Compound; Space group; Case; Method; Surface formation energy [J m-2]
MnCo5Al4; P4/mmm; (103) surface; r2SCAN; 2.5
B20 RuGe; P2_13; (210) face; r2SCAN; 1.8
Ba2OTe; P4/nmm; (112) surface; r²SCAN+rVV10; 0.4
orthorhombic Pr3Cu4Si4; Immm; (411) face; r2SCAN; 1.2
rutile GeO2; P42/mnm; (310) surface; r2SCAN; 1.4
cubic MgRu4Si3; Im-3m; (110) face; r2SCAN; 2.0
orthorhombic Sc2GeAs; Cmcm; (111) face; r2SCAN; 0.9
monoclinic MgScAlO4; P2_1/m; (001) face; r²SCAN+rVV10; 0.8
tetragonal AgAuF4; I4/mcm; (112) face; r2SCAN; 0.3
tetragonal Ag2CuTaTe4; P-42m; (100) face; r2SCAN; 0.3
cubic TiIrBe2; Fm-3m; (331) face; r2SCAN; 2.5
monoclinic NaCu3Se2; C2/m; (001) face; r2SCAN; 0.2